Calculations on polar orthorhombic (Pca21) Hf0.5Zr0.5O2 with W on 12.5% of the cation sites and compensating vacancies on 6.25% of the cation sites (stress-free, one quasi-random Zr14Hf12W4O64 cell, single domain, axis 1 the long one and 3 along the polarization as counted from fluorite) with GGA-PBEsol (remark: not checked against measurements; the polar phase is strongly distorted; functionals disagree widely) yield a substrate-clamped piezoelectric response d33,f along c of -3.31 pm/V.
With r²SCAN, we obtain for Co migration by the vacancy mechanism in TiC (Fm-3m) (on Ti's site, paired with a vacancy of Ti) (remark: this method missed its lab check; an upper bound; a lower path may be missing) a Q at fixed vacancy concentration of 4.75 eV.
Calculations on an O atom (bonded to 1 In, 1 Ga and 1 Zn; 2.28 Å from the defect) at interstitial H (charge -1; as a hydroxyl; nearest metals Ga at 2.5 Å, Ga at 2.6 Å, In at 2.8 Å, Ga at 3.1 Å and Ga at 3.1 Å) in amorphous indium gallium zinc oxide with an atomic ratio of In:Ga:Zn = 2:1:1 with LAK on r2SCAN geometries (remark: such values missed their lab check; a learned potential made the glass; it may ionize in a larger cell; metals trap two of the electrons, and in HSE06 such forms are almost never as stable as charge +1; includes a lasting rearrangement of the glass) yield an oxygen-17 quadrupolar coupling C_Q of 4.83 MHz.
Calculations on Mn5Si3-type Ti5Si3 with GGA-PBEsol (remark: not checked against measurements) yield an areal ballistic conductance for transport normal to the (0001) plane of 0.407 ×10¹⁵ S/m², an areal ballistic conductance for transport normal to the (10-10) plane of 0.293 ×10¹⁵ S/m², an areal ballistic conductance for transport normal to the (11-20) plane of 0.291 ×10¹⁵ S/m², an areal ballistic conductance for transport normal to the (10-11) plane of 0.384 ×10¹⁵ S/m² and an average Sharvin conductance per unit area over all plane orientations of 0.349 ×10¹⁵ S/m².
Calculations on a Ga atom (bonded to 5 O at 1.90 to 1.99 Å) in amorphous InGaZnO4 (cooled at 3 K/ps) (defect-free, quenched sample 8) with HSE06 on r2SCAN geometries (remark: such values missed their lab check; a learned potential made the glass) yield a ⁷¹Ga C_Q of -12.5 MHz.
With TASK on r2SCAN geometries, we obtain for InAs (F-43m) with Mg on 1.56% of the In sites (2.8×10²⁰ cm⁻³) (periodic array of neutral dopants, at the undoped r2SCAN+rVV10 lattice, no spin-orbit coupling) (remark: not checked against measurements) a rigid-band Fermi energy measured downward from the valence band edge of the dopant-free host at matched hole density of 0.119 eV and a rigid-band density of states at the Fermi level of the undoped host at the same hole concentration of 3.6e+21 per eV per cm³.
With r2SCAN ΔSCF on HSE06 geometries, we obtain for an O atom (bonded to 3 Al at 1.78 to 1.84 Å; 3.4 Å from the defect's centre; 4.6 Å into the amorphous Al2O3 from the interface) at an O vacancy (charge +2; 5.2 Å into the amorphous Al2O3 from the interface) in a stack of amorphous ZrO2 on amorphous Al2O3 (remark: atoms' shifts narrowly missed their lab check; one small model of the interface; includes a wider rearrangement of the stack; includes this model's interface dipole) an O 1s chemical shift from the average binding energy in the bulk-like region of the amorphous ZrO2 in the absence of the defect of 2.12 eV.
Calculations on the reaction Ti(NMe2)4 → C8H23N4Ti* + H* (by C-H scission; Ti(NMe2)4 = tetrakis(dimethylamido)titanium) at a full inhibitor layer of acetylacetone (enol) (bound by Hacac → C5H7O2* + ½ H2; 2.5 per nm²), less one molecule per cell, on clean Ru(0001) (10 Pa gas pressure, 1.57 nm² cell) with transition-state theory on r2SCAN+rVV10 (remark: not checked against measurements; with estimated vibrations) yield a lg(A/s⁻¹) for the forward reaction of the adsorbed reactant, T = 250 °C of 8.1 and a decadic logarithm of the rate coefficient in s⁻¹ for reaction out of the adsorbed state at 250 °C of 5.0.
With B2GP-PLYP-D3(BJ)//ωB97X-D3(BJ), we obtain for the gas-phase dissociative electron attachment e⁻ + GaClBr → GaCl⁻ + Br (remark: not checked against measurements) a minimum energy thermochemically required for the reaction at 0 K of 1.34 eV.
Calculations on Co(0001) with adsorbed CH3N(CH)CHCN(CH3)CH3 with r2SCAN+rVV10//rev-vdW-DF2 (remark: the same calculation in rev-vdW-DF2 missed its lab check) yield a ΔE_form with CH4, NH3 and H2 gases as the energy reference of 6.88 eV.
Calculations on interstitial oxygen (O_i) diffusion in cubic Pt (Fm-3m, No. 225) (H2O/H2 atmosphere at 1 bar per gas, treated as a dilute solid solution with no compound precipitation) with r2SCAN + harmonic transition-state theory (remark: this method missed its lab check on diffusivities; run without spin, though r2SCAN would give the crystal moments) yield a log10 permeability in atoms/(m·s) at 100 °C of -52.2, a log10 permeability in atoms/(m·s) at 400 °C of -19.6 and a log10 permeability in atoms/(m·s) at 800 °C of -4.3.
Calculations on Ru_4 on single-layer WS2 (lowest-energy isomer identified, without surface reaction) with GGA-PBEsol (remark: the same calculation in r2SCAN+rVV10 missed its lab check; rests on an intact structure that is metastable against reacting with the surface) yield a fragmentation energy into adsorbed clusters of 2 and 2 atoms of 3.04 eV.
With GGA-PBEsol, we obtain for hexagonal Lu2Ni12P7 (P-6, No. 174) (r2SCAN lattice parameters and atomic positions) a resistivity–mean free path product for transport along a, constant-λ approximation of 61.7 ×10⁻¹⁶ Ω m², a resistivity–mean free path product for transport along c, constant-λ approximation of 13.9 ×10⁻¹⁶ Ω m² and a resistivity-mean free path product ρλ in the constant-λ approximation (from the orientationally averaged conductivity) of 28.8 ×10⁻¹⁶ Ω m².
Calculations on C/α-Al2O3(0001) (single adatom, clean surface) with GGA-PBEsol (remark: the same calculation in r2SCAN+rVV10 missed its lab check on barriers) yield an activation energy for adatom hopping along the easiest direction of 1.118 eV.
With r2SCAN-D4//rev-vdW-DF2, we obtain for the sublimation 1/2 In2(C7H17N2O)2(Me)4(s) → InC9H23N2O(g) (C7H17N2O has SMILES CN(C)CC([O-])CN(C)C) (molecular crystal, space group P-1, 1 formula unit per primitive cell, an ordered model of a disordered crystal) (remark: the same calculation in rev-vdW-DF2 missed its lab check on differences between like compounds) a static-lattice sublimation energy of 156.5 kJ/mol and a sublimation enthalpy ΔH_sub at 298 K of 151.9 kJ/mol.
With r2SCAN+rVV10, we obtain for Sc-doped rocksalt AlN with 20.8% of the cation sites substituted (zero external stress, random alloy modelled by one Al38Sc10N48 SQS) (remark: this method missed its lab check) a relative energy with respect to the wurtzite phase of 180.4 meV per formula unit.
With CCSD(T)//ωB97X-D3(BJ), we obtain for the Cl-loss channel forming FeO⁻ in DEA to gaseous FeOCl (remark: not checked against measurements; some of this molecule's thresholds have a large triples correction; a ground state's spin is unsure) a minimum energy thermochemically required for the reaction at 0 K of 2.68 eV.
With TASK on r2SCAN geometries, we obtain for heavily doped InGaZnO4 (R3m) in which 3.1×10²¹ niobium atoms per cm³ replace 25% of the gallium atoms (Ga/Zn layer-ordered crystal, periodic neutral dopants on Cs sites, pristine r2SCAN cell, no SOC) (remark: not checked against measurements; another form is close in energy, and other methods may prefer it; its carriers are neither clearly free nor bound) a valence-band shift ΔEv relative to the undoped crystal, aligned at the host cores of -0.096 eV, a Bloch character retained by the valence band edge of 96 %, a VBM weight on Nb of 0.8 %, an exchange splitting of the valence band maximum (minority minus majority spin) of 0.028 eV, a conduction-band shift ΔEc relative to the undoped crystal, aligned at the host cores of 0.020 eV and a spectral weight retained by the conduction band edge of 87 %.
Calculations on a surface O atom (bonded to Si, and to Ga of the adsorbate; 0.3 Å below the adsorbate-free surface's top heavy atom) beside the adsorbed product of the step O-GaEt2* + H2O → O-GaEt(OH)* + C2H6 (earlier: GaEt3 binds at O-H and loses Et as C2H6) on α-cristobalite SiO2(101) with 4.9 single silanols per nm² (coverage 0.61 per nm²) with PBEsol ΔSCF on r2SCAN+rVV10 geometries (remark: its lab check passed, but had no case like this; the product may have lower forms) yield a binding energy Eb of the oxygen 1s level with respect to the vacuum level of the surface without adsorbates (calibrated to one measured line) of 536.68 eV and an O 1s binding energy shift relative to the substrate peak of -1.26 eV.
Calculations on Y-doped layered hexagonal GaN (33.3% of cation sites, layers held flat) (εxx = εyy = +2% referred to the wurtzite phase's (0001) plane, one SQS realization, Ga32Y16N48) with LDA (remark: not checked against measurements) yield a unit-cell edge length a of 3.434 Å and a cell length c of 4.878 Å.
With LDA on r2SCAN+rVV10 geometries, we obtain for a substrate-free HfO2 film 6 cation layers thick, cut parallel to the (101) plane of the tetragonal P42/nmc crystal (bare slab with 2 Nd replacing surface-layer Hf and 1 oxygen vacancy per 45 Å² in-plane cell, indices in the 3.6 × 3.6 × 5.2 Å basis) (remark: not checked against measurements; the doped film is only metastable) a solution energy (taking up hexagonal Nd2O3 and giving off monoclinic HfO2) of -1.112 eV per Nd and a vacuum-level step change ΔΔE_vac (doped minus undoped, dopant side minus opposite side) of -0.35 eV.
With r2SCAN-D4//ωB97X-D3(BJ), we obtain for gaseous Mo(NtBu)(NH2)⁻ (triplet, anion of: amido(tert-butylimido)molybdenum) (remark: the singlet is spin-contaminated, so the true gap is probably about twice this) a singlet–triplet electronic energy gap (ES − ET) of 0.09 eV.
Calculations on tin substituting for tellurium (Sn_Te) in hexagonal MoTe2 with r2SCAN+rVV10 with HSE06 band edges (remark: a charge may not be stable) yield a minimum stable charge state of -2 e.
Calculations on the gas-phase dissociation TeMeBr⁺ → TeMe⁺ + Br with ωB97M-V//ωB97X-D3(BJ) (remark: not checked against measurements) yield a reaction energy for dissociation at 0 K of 2.21 eV.
With harmonic transition-state theory on RPBE//rev-vdW-DF2, we obtain for the elementary step SiH3F* → SiH2F* + H* on the Ni-terminated (100) surface of δ-Ni2Si (axes b < a < c) (remark: it probably has a faster way to split) a decadic logarithm of the forward rate coefficient in s⁻¹ at 200 °C of 11.4, a decadic logarithm of the forward rate coefficient in s⁻¹ at 300 °C of 11.7, a decadic logarithm of the forward rate coefficient in s⁻¹ at 400 °C of 12.0, a log10 of the reverse reaction rate per site in s⁻¹ at unit coverages and 300 °C of 9.1 and a log10 of the reactive sticking coefficient at 300 °C of 0.0.
Calculations on NH3(ad) → NH2(ad) + H(ad) on β-Mo2N(001) (Mo/N-terminated) with r2SCAN+rVV10//rev-vdW-DF2 (remark: the same calculation in rev-vdW-DF2 missed its lab check; the program warned about an electronic state) yield an Ea from the adsorbed reactant of 1.17 eV.
With r²SCAN, we obtain for Pd2As (P-62m) (r2SCAN structure) an areal ballistic conductance for transport normal to the (0001) plane of 0.492 ×10¹⁵ S/m², an areal ballistic conductance for transport normal to the (10-10) plane of 0.525 ×10¹⁵ S/m², an areal ballistic conductance for transport normal to the (11-20) plane of 0.529 ×10¹⁵ S/m² and an areal ballistic conductance for transport normal to the (10-11) plane of 0.499 ×10¹⁵ S/m².
With PBE0-D3(BJ), we obtain for gaseous Co(OAc)2 a distance from the central Co to the ligand O atom of 2.007 Å, an IAO charge on the central Co of 1.32 e and a q_Bader(Co), central atom of 1.36 e.
With B2GP-PLYP-D3(BJ)//ωB97X-D3(BJ), we obtain for the gas-phase dissociative ionization e⁻ + WCl5(NH2) → WCl5 + NH2⁺ + 2 e⁻ (remark: not checked against measurements) a minimum energy thermochemically required for the reaction at 0 K of 13.55 eV.
Calculations on the first transition state in the aqueous cleavage of the Si-Si bond of Si(SiH3)(CH3)(OH)-SiH3 (a cluster model of silicon with carbon) by HF (3 further explicit waters, etchant at 1 mol/L, associative path; at this point: Si-F forms and 2 H transfers) with B3LYP-D4/C-PCM yield a Si–Si distance to the leaving group of 2.356 Å, an imaginary frequency magnitude of 96 1/cm, a Si-F distance (forming bond) of 2.047 Å and a bond angle between the attacking and departing groups of 80 degrees.
Calculations on a surface Si atom (bonded to 3 Co and 2 Si, and to C of the adsorbate; 0.1 Å below the adsorbate-free surface's top heavy atom) beside intact adsorbed CF3COOH on bare CoSi2(111), ending in a Si-Co-Si trilayer (coverage 0.91 per nm²) with PBEsol ΔSCF on r2SCAN+rVV10 geometries (remark: its lab check passed, but had no case like this; at best metastable, as a reacted form is lower) yield a Si 2p3/2 core-level binding energy (CLBE, Fermi-level reference, aligned to one measured peak) of 99.46 eV and a Si 2p3/2 binding energy shift relative to the substrate peak of -0.12 eV.
With r²SCAN, we obtain for an In atom (bonded to 5 O; 2.72 Å from the defect) at interstitial H (charge +1; as a hydroxyl; nearest metals Ga at 2.4 Å, In at 2.7 Å, In at 2.7 Å, Ga at 2.9 Å and Ga at 3.1 Å) in amorphous indium gallium zinc oxide with an atomic ratio of In:Ga:Zn = 4:1:1 (remark: not checked against measurements; a learned potential made the glass; without the cell's charged background, about 0.2 eV higher per unit of positive charge; with the core hole its sign may differ) an In 1s XPS binding energy shift (initial-state approximation) referenced to the mean of all In sites in the defect-free film of 0.25 eV and an initial-state In 1s core-level binding energy shift relative to the same atom in the defect-free structure of 0.40 eV.